formula & symmetry & case & theory & remark & γ$_{surf}$ [J/m²] \\
\hline
trigonal BeZn$_2$SSe$_2$ & P3m1, no. 156 & (11$\bar{2}$0) face, 9.5 Å thick & PBEsol+D3(BJ) & doubtful: it includes the strain energy of another functional's geometry & 0.57 \\
rammelsbergite (nickel diarsenide) & - & (100) face, 11.7 Å thick & PBEsol & - & 1.45 \\